First-principles data

crystal & space group & functional & valence spin splitting [meV] & valence spin splitting coefficient α [eV Å] & conduction spin splitting [meV] & conduction spin splitting coefficient α [eV Å] \\
\hline
tetragonal RbPdPS$_{4}$ & I4/mcm & r2SCAN + spin-orbit coupling & 0.00 & 0.00 & 0.00 & 0.00 \\